compound  space group  case  functional  remark  result
CdSbP  C2  +1.5% uniaxial strain along [100], other dimensions held  hybrid DFT (HSE06)  -  mean distance to the nearest neighbour 2.472 Å; shortest distance from Cd to its first shell of neighbours 2.676 Å; longest distance from Cd to its first shell of neighbours 2.957 Å
alpha-Mg2C3  -  +2.25% shear deformation between [001] and [010]  DFT (r2SCAN)  -  mean distance to the nearest neighbour 1.671 Å; shortest distance from C to its first shell of neighbours 1.323 Å; longest distance from C to its first shell of neighbours 1.323 Å
α-ZnP2  P43212  +1.5% shear strain between [001] and [100]  DFT (r2SCAN)  -  mean distance to the nearest neighbour 2.232 Å; shortest distance from P to its first shell of neighbours 2.171 Å; longest distance from P to its first shell of neighbours 2.402 Å
Ba4SeTe3  Cmmm  +1.6% biaxial strain in the (001) plane, other dimensions held  DFT (r2SCAN)  -  mean distance to the nearest neighbour 3.483 Å; shortest distance from Te to its first shell of neighbours 3.510 Å; longest distance from Te to its first shell of neighbours 3.602 Å
monoclinic AuInI2  C2/m  uniaxial [100] strain of +1%, laterally clamped  DFT (r2SCAN)  -  mean distance to the nearest neighbour 2.687 Å; shortest distance from Au to its first shell of neighbours 2.602 Å; longest distance from Au to its first shell of neighbours 2.944 Å
rhombohedral ordered Mg0.2Cd0.4Zn0.4O  R3m  +2% (10-10) biaxial strain, out-of-plane dimension fixed  hybrid DFT (HSE06)  -  mean distance to the nearest neighbour 2.033 Å; shortest distance from Cd to its first shell of neighbours 2.173 Å; longest distance from Cd to its first shell of neighbours 2.229 Å
tetragonal Ga3P2Sb  P-4m2  in the Al3P2Sb lattice  hybrid DFT (HSE06)  -  mean distance to the nearest neighbour 2.455 Å; mean distance from the Ga site to its 4 nearest neighbours 2.472 Å
orthorhombic Bi2O2Se  Immm  in the Bi2O2S lattice  DFT-PBEsol  -  mean distance to the nearest neighbour 2.473 Å; mean distance from the Se site to its 20 nearest neighbours 3.458 Å
trigonal In2ScN3  P3m1  +2% (0001) biaxial strain, out-of-plane dimension fixed  DFT (r2SCAN)  -  mean distance to the nearest neighbour 2.155 Å; shortest distance from In to its first shell of neighbours 2.181 Å; longest distance from In to its first shell of neighbours 2.200 Å
trigonal MoTiS2Te2  P3m1  +4.5% shear deformation between [11-20] and [0001]  r²SCAN+D3(BJ)  -  mean distance to the nearest neighbour 2.522 Å; shortest distance from Mo to its first shell of neighbours 2.444 Å; longest distance from Mo to its first shell of neighbours 2.721 Å
YScIn2N4  P4/mmm  +3.6% biaxial strain in the (001) plane, other dimensions held  DFT (r2SCAN)  -  mean distance to the nearest neighbour 2.355 Å; shortest distance from Y to its first shell of neighbours 2.355 Å; longest distance from Y to its first shell of neighbours 2.426 Å
hexagonal Mo3V3Ge2Si  P-62m  in the Ti3Mo3Ge2Si lattice  DFT (r2SCAN)  -  mean distance to the nearest neighbour 2.573 Å; mean distance from the V site to its 13 nearest neighbours 2.896 Å
orthorhombic Bi3AuCu2Sr6  Immm  in the Ca6Cu2AuBi3 lattice  DFT (r2SCAN)  -  mean distance to the nearest neighbour 3.254 Å; mean distance from the Sr site to its 8 nearest neighbours 3.264 Å
WMoRu4Rh2  Amm2  on the lattice of WMoRu4Ag2  DFT (r2SCAN)  -  mean distance to the nearest neighbour 2.707 Å; mean distance from the Rh site to its 12 nearest neighbours 2.767 Å
monoclinic Bi2Fe2O7  C2/m  -  DFT-PBEsol  doubtful  mean distance to the nearest neighbour 1.843 Å
cubic Mg2Si  Fm-3m  uniaxial [111] strain of +2%, laterally clamped  hybrid DFT (HSE06)  -  mean distance to the nearest neighbour 2.748 Å; shortest distance from Si to its first shell of neighbours 2.748 Å; longest distance from Si to its first shell of neighbours 2.792 Å
TaZrMn4  F-43m  on the lattice of HfZrMn4  DFT-PBEsol  -  mean distance to the nearest neighbour 2.578 Å; mean distance from the Ta site to its 16 nearest neighbours 2.894 Å
monoclinic AgPdZn3  C2/c  in the Ni3PdAg lattice  DFT (r2SCAN)  -  mean distance to the nearest neighbour 2.556 Å; mean distance from the Zn site to its 12 nearest neighbours 2.633 Å
orthorhombic AlMoSi  Fdd2  in the TaAlSi lattice  DFT (r2SCAN)  -  mean distance to the nearest neighbour 2.618 Å; mean distance from the Mo site to its 10 nearest neighbours 2.754 Å
trigonal Ca2SrF6  P-31m  +1.6% (0001) biaxial strain, out-of-plane dimension fixed  hybrid DFT (HSE06)  -  mean distance to the nearest neighbour 2.307 Å; shortest distance from F to its first shell of neighbours 2.284 Å; longest distance from F to its first shell of neighbours 2.489 Å
monoclinic Tl3La3S3TeSe2  Cm  +1.8% shear deformation between [100] and [010]  DFT (r2SCAN)  -  mean distance to the nearest neighbour 3.033 Å; shortest distance from S to its first shell of neighbours 2.855 Å; longest distance from S to its first shell of neighbours 2.905 Å
rhombohedral BaSe  R3m  in the BaTe lattice  hybrid DFT (HSE06)  -  mean distance to the nearest neighbour 3.509 Å; mean distance from the Se site to its 6 nearest neighbours 3.528 Å
Ca4PbO5  I4/m  -  hybrid DFT (HSE06)  doubtful: the cell's symmetry or starting geometry may have kept it from a lower structure  mean distance to the nearest neighbour 2.354 Å; lattice constant c 4.897 Å
w-BN  P63mc  +1% biaxial strain in the (11-20) plane, other dimensions held  DFT (r2SCAN)  -  mean distance to the nearest neighbour 1.568 Å; shortest distance from N to its first shell of neighbours 1.568 Å; longest distance from N to its first shell of neighbours 1.594 Å
trigonal V2SnSrO8  P-3m1  -4.5% (11-20) biaxial strain, out-of-plane dimension fixed  DFT (r2SCAN)  -  mean distance to the nearest neighbour 1.773 Å; shortest distance from O to its first shell of neighbours 1.634 Å; longest distance from O to its first shell of neighbours 1.711 Å
rhombohedral RhNiF6  R-3  +2.4% (0001) biaxial strain, out-of-plane dimension fixed  DFT (r2SCAN)  -  mean distance to the nearest neighbour 1.937 Å; shortest distance from F to its first shell of neighbours 1.931 Å; longest distance from F to its first shell of neighbours 1.974 Å
triclinic ordered BaTeSe0.5S0.5  P1  +2.4% (001) biaxial strain, out-of-plane dimension fixed  hybrid DFT (HSE06)  -  mean distance to the nearest neighbour 2.800 Å; shortest distance from Ba to its first shell of neighbours 3.333 Å; longest distance from Ba to its first shell of neighbours 3.675 Å
ZnGa3  P-6m2  on the lattice of ZnAl3  DFT (r2SCAN)  -  mean distance to the nearest neighbour 2.753 Å; mean distance from the Ga site to its 12 nearest neighbours 2.824 Å
trigonal AlIn5P4Sb2  P3m1  uniaxial [1-100] strain of +1.5%, laterally clamped  DFT (r2SCAN)  -  mean distance to the nearest neighbour 2.578 Å; shortest distance from Al to its first shell of neighbours 2.367 Å; longest distance from Al to its first shell of neighbours 2.582 Å
CaPbTi2O6  P4mm  -  DFT (r2SCAN)  doubtful  mean distance to the nearest neighbour 1.985 Å; lattice constant c 8.327 Å; mean distance from the Ca site to its 12 nearest neighbours 2.802 Å
monoclinic BaS3  C2/m  in the BaSe3 lattice  DFT (r2SCAN)  -  mean distance to the nearest neighbour 2.675 Å; mean distance from the S site to its first shell of neighbours 2.522 Å
rock-salt CaO  Fm-3m  +1.8% shear strain between [110] and [001]  DFT (r2SCAN)  -  mean distance to the nearest neighbour 2.397 Å; shortest distance from O to its first shell of neighbours 2.397 Å; longest distance from O to its first shell of neighbours 2.398 Å